formula  case  functional  result
pair of neutral C and P atoms in vacuum  μ < 0 if P is δ−, lowest-energy electronic solution found  scalar-relativistic r2SCAN  μ at 0.7 Å separation -1.45 D; μ at 0.8 Å separation 1.28 D; μ at 0.9 Å separation 1.19 D; μ at 1 Å separation 0.95 D; μ at 1.1 Å separation 0.82 D; μ at 1.2 Å separation 0.79 D
gaseous BHCl2  -  ωB97X-D3(BJ)  electric dipole magnitude 0.52 D
an isolated pair of neutral Sc and Ba atoms  lowest electronic state found, positive if the Ba end is positive  scalar-relativistic r2SCAN  μ at 0.25 Å separation 1.18 D; μ at 0.3 Å separation 1.82 D; μ at 0.35 Å separation -0.49 D; μ at 0.4 Å separation -1.89 D; μ at 0.45 Å separation -1.28 D; μ at 0.5 Å separation -0.81 D
gaseous RhCl(CO)2  -  PBE0-D3(BJ)  dipole moment of the molecule, μ 2.63 D; E(HOMO) -7.83 eV; theoretical HOMO/LUMO gap, ΔEH-L 4.46 eV; zero-point correction 47.6 kJ mol⁻¹; standard molar entropy at 298 K 357 J/(mol K); calculated harmonic wavenumber of the strongest IR absorption band 2124 cm⁻¹
an isolated pair of neutral Si and Lu atoms  lowest electronic state found, positive if the Lu end is positive  scalar-relativistic r2SCAN  μ at 0.6 Å separation 3.42 D; μ at 0.7 Å separation 3.60 D; μ at 0.8 Å separation 3.47 D; μ at 0.9 Å separation 3.75 D; μ at 1 Å separation 3.94 D; μ at 1.1 Å separation 1.82 D
pair of neutral B and W atoms in vacuum  μ < 0 if W is δ−, lowest-energy electronic solution found  scalar-relativistic r2SCAN  μ at 1 Å separation 0.92 D; μ at 1.1 Å separation 2.58 D; μ at 1.2 Å separation 3.17 D; μ at 1.3 Å separation 2.87 D; μ at 1.4 Å separation 3.13 D; μ at 1.5 Å separation 3.24 D
gaseous ZnEt(NMe2)  name: (dimethylamido)(ethyl)zinc  ωB97M-V without VV10//ωB97X-D3(BJ)  permanent dipole moment (PDM) 0.49 D
gaseous Zn4(dmae)4(Et)4  from the crystal with space group P21/c, 4 formula units per primitive cell, an ordered model of a disordered crystal  rev-vdW-DF2  magnitude of the molecular dipole 0.06 D; average Zn–O bond length 2.009 Å; average Zn–C bond length 1.980 Å; average Zn–N bond length 2.256 Å
gaseous AlH2(OEt)  -  PBE0-D3(BJ)  dipole moment of the molecule, μ 0.91 D; E(HOMO) -8.04 eV; theoretical HOMO/LUMO gap, ΔEH-L 6.99 eV; zero-point correction 219.9 kJ mol⁻¹; standard molar entropy at 298 K 329 J/(mol K); calculated harmonic wavenumber of the strongest IR absorption band 780 cm⁻¹
gaseous SbMe2(NHtBu)  -  PBE0-D3(BJ)  dipole moment of the molecule, μ 0.88 D; E(HOMO) -6.37 eV; theoretical HOMO/LUMO gap, ΔEH-L 6.13 eV; zero-point correction 551.4 kJ mol⁻¹; standard molar entropy at 298 K 467 J/(mol K); calculated harmonic wavenumber of the strongest IR absorption band 1254 cm⁻¹
gaseous SrMe2  name: dimethylstrontium  ωB97M-V without VV10//ωB97X-D3(BJ)  permanent dipole moment (PDM) 6.32 D
gaseous MoO2Cl2(py)  name: dichlorodioxo(pyridine)molybdenum  ωB97M-V without VV10//ωB97X-D3(BJ)  permanent dipole moment (PDM) 7.69 D